Computed values

* ZrNbMoN3 (space group P6322, hexagonal): DFT-r2SCAN electrical resistivity at 300 K 71.2 μΩ·cm
* Ru5CoAl6 (space group P4/mmm, tetragonal): DFT-r2SCAN electrical resistivity at 300 K 9.7 μΩ·cm
* Nb2TaMo (space group C2/m): DFT-r2SCAN electrical resistivity at 300 K 12.7 μΩ·cm
* ZnScSe2 (space group P4/mmm, tetragonal): DFT-PBEsol electrical resistivity at 300 K 26.2 μΩ·cm
* RhPdNi2Ge2 (space group P4mm, tetragonal): DFT-r2SCAN electrical resistivity at 300 K 20.8 μΩ·cm
* RuNiGaMg (space group Pmmm, orthorhombic): DFT-r2SCAN electrical resistivity at 300 K 9.4 μΩ·cm
* LaPtGe (space group I41md, tetragonal): DFT-PBEsol electrical resistivity at 300 K 138.0 μΩ·cm
* Mo3Cu (space group Pm-3n, cubic): DFT-PBEsol electrical resistivity at 300 K 31.4 μΩ·cm